DFT results

compound  method  max. static d_eff (all polarizations parallel) [pm/V]  powder-averaged static SHG coefficient [pm/V]
I-MoCu2S4  r²SCAN, static, by perturbation theory  45.87  33.57